{"compound": "underdense amorphous InGaZnO4 of density 4.75 g/cm³", "system": "Ga atom (bonded to 4 O; 3.57 Å from the defect) at an O vacancy holding one H (charge +1; as H on metal; the missing O was bonded to 2 Ga and 1 Zn; nearest metals Ga at 1.7 Å, Ga at 1.9 Å, Zn at 2.3 Å, Ga at 3.6 Å and In at 3.8 Å)", "method": "LAK on r2SCAN geometries", "remark": "such values missed their lab check; a learned potential made the glass; the sign means little, as η is near 1", "⁷¹Ga QCC (C_Q) [MHz]": 6.9}